Compound & System & Functional & Remark & IR intensity gained per cell (single-line equivalent at equal height) [km/mol] \\
\hline
Ru(0001) (clean) & gain peak (mostly the antisymmetric N-C stretch of CH3 bonded to N) in the infrared difference spectrum (after less before, reacting groups only, field normal to the surface, 20 cm-1 line width) of the step Ti(NMe2)4 → Ti(NMe2)3* + NMe2*, 1.0 nm² surface cell & r2SCAN+rVV10 & not checked against measurements; the product may have lower forms & 1.4 \\
4H-SiC(0001) with each surface Si atom singly terminated by hydrogen & gain peak (mostly the Si-H stretch of SiH bonded to three C) in the infrared difference spectrum (after less before, reacting groups only, field normal to the surface, 20 cm-1 line width) of the step Si-H* + Hf(NMe2)4 → Si-Hf(NMe2)3* + HNMe2, 1.0 nm² surface cell & r2SCAN+rVV10 & not checked against measurements; the product may have lower forms & 81 \\